- Zn2SSe in #156: PBE (remark: without LO-TO splitting) maximum zone-center phonon frequency (no LO-TO splitting) 287 cm^-1